DFT results

Cu2CoGaSe4 (space group Fmm2), spins parallel
functional: AM05
magnetization M: 0.3 μB/atom